| Crystal | Space group | System | Theory | Theoretical electronic band gap [eV] | lab value |
|---|---|---|---|---|---|
| Sc2MnIr2Sn | No. 164 | - | HSE06 | 0.00 | - |
| Hf6NiAl2 | P-62m | - | PBEsol+DMFT | 0.00 | - |
| Sn2TaNbO7 | Cm | +2% uniaxial strain along [001] | mBEEF | 1.99 | - |
| ScAl2GaN4 | No. 25 | - | optB86b-vdW | 2.66 | - |
| TaZrVN3 | No. 174 | - | optB88-vdW | 0.00 | - |
| NbMoS2Se2 | No. 187 | - | HSE06 | 0.00 | - |
| Al7As5Sb2 | No. 160 | - | optB86b-vdW | 0.58 | - |
| Pd5PtAg2 | No. 10 | - | optB86b-vdW+SOC | 0.00 | - |
| W2P | No. 140 | - | r²SCAN | 0.00 | - |
| HfPd2Cu | No. 139 | - | HISS | 0.00 | - |
| Cs6Te2SeS | P3 | on the lattice of Fr6Te2SeS | DD-PBE0 | 3.47 | - |
| orthorhombic tridymite (SiO2) | No. 20 | +2% (100) biaxial strain | HSE06 | 7.21 | unstrained SiO2 (phase not stated): band gap 9.0 eV (300 K) |